Computed values

Crystal	Functional	Shortest bond from adsorbate B to surface Ni [Å]	Shortest bond from adsorbate N to surface Si [Å]	Shortest bond from adsorbate N to surface Ni [Å]	B-N bond length within the adsorbate [Å]
BN/δ-Ni2Si(100) (Ni-terminated, axes b < a < c)	rev-vdW-DF2	1.92	1.78	1.96	1.36